Simulation summary

Q: What does r2SCAN+D4 give for Bi5Al3Br12 in R32?
A: The net magnetization is 0.00 μB/atom.

Q: What does HSE06+D3 give for cadmium indium selenide (CdIn2Se4) in I-42m?
A: The net magnetization is 0.00 μB/atom.

Q: What does r2SCAN+U+rVV10 give for VF4 in Pmna?
A: The net magnetization is 0.00 μB/atom.

Q: What does r2SCAN meta-GGA give for MnCo4Ni in P-3m1?
A: The net magnetization is 1.96 μB/atom.

Q: What does r2SCAN meta-GGA give for K9Pb in P-1?
A: The net magnetization is 0.00 μB/atom.

Task: estimate the r2SCAN meta-GGA result for Sr2NiIr3 in P63/mmc (remark: the magnetic order is undecided).
Answer: net magnetization 0.11 μB/atom

Task: estimate the r2SCAN meta-GGA result for Fe3CoP4 in Pmc21.
Answer: net magnetization 0.00 μB/atom

Task: estimate the r2SCAN meta-GGA result for GaOF in P4_12_12.
Answer: net magnetization 0.00 μB/atom

Q: What does r2SCAN meta-GGA give for ZrMn2 in P6_3/mmc?
A: The net magnetization is 0.00 μB/atom.

Q: What does HSE06 hybrid DFT give for NaInTe2 in I4/mcm?
A: The net magnetization is 0.00 μB/atom.

Q: What does DFT (PBE) give for Na2PtO3 in C2/m?
A: The net magnetization is 0.00 μB/atom.

Task: estimate the r2SCAN meta-GGA result for Cu6CrO8Cl in Fm-3m (remark: the magnetic order is undecided).
Answer: net magnetization 0.19 μB/atom

Task: estimate the r2SCAN meta-GGA result for B3PO3 in Amm2.
Answer: net magnetization 0.00 μB/atom

Q: What does DFT (PBE) give for thallium bismuth sulfide (TlBiS2) in R-3m?
A: The net magnetization is 0.00 μB/atom.

Q: What does r2SCAN meta-GGA give for Rb2IrO3 in P2_1/m (remark: the magnetic order is undecided)?
A: The net magnetization is 0.00 μB/atom.

Q: What does r2SCAN meta-GGA give for Cs2Na2TiTe4 in P4_2/mcm?
A: The net magnetization is 0.00 μB/atom.

Task: estimate the r2SCAN meta-GGA result for neodymium arsenate (NdAsO4) in I4_1/a (remark: 4f moments left out).
Answer: net magnetization 0.00 μB/atom

Q: What does r2SCAN meta-GGA give for RbKFe2O4 in C222_1?
A: The net magnetization is 0.00 μB/atom.

Task: estimate the DFT (PBE) result for Be2Si in Fm-3m.
Answer: net magnetization 0.00 μB/atom

Q: What does r2SCAN meta-GGA give for Gd3Si2O6Cl5 in C2/m (remark: the magnetic order is undecided)?
A: The net magnetization is 0.00 μB/atom.

Task: estimate the r2SCAN+rVV10 result for MnNi4Ge in C2/m.
Answer: net magnetization 0.00 μB/atom

Task: estimate the r2SCAN meta-GGA result for Y4CF6 in P4_2/nmc.
Answer: net magnetization 0.00 μB/atom

Task: estimate the r2SCAN+rVV10 result for CsHg3SbO6 in R-3.
Answer: net magnetization 0.00 μB/atom

Q: What does r2SCAN meta-GGA give for RhPd3Zn4 in Im-3m?
A: The net magnetization is 0.00 μB/atom.

Task: estimate the HSE06 hybrid DFT result for LuSiNS2 in P2_1.
Answer: net magnetization 0.00 μB/atom

Task: estimate the DFT (PBE) result for KGd3S5 in Cmcm.
Answer: net magnetization 0.00 μB/atom

Q: What does r2SCAN meta-GGA give for IrBeGe in Pnma?
A: The net magnetization is 0.00 μB/atom.

Q: What does DFT (PBE) give for copper diphosphide (CuP2) in P2_1/c?
A: The net magnetization is 0.00 μB/atom.

Task: estimate the r2SCAN+U+rVV10 result for BaMn2O4 in Ama2.
Answer: net magnetization 0.00 μB/atom

Task: estimate the r2SCANh result for Y2(BO3)Cl3 in P-62m.
Answer: net magnetization 0.00 μB/atom

Q: What does r2SCAN+rVV10 give for NdPdSb2 in P4/nmm (remark: 4f moments left out)?
A: The net magnetization is 0.00 μB/atom.

Task: estimate the r2SCAN meta-GGA result for magnesium nitride (Mg3N2) in R-3c.
Answer: net magnetization 0.00 μB/atom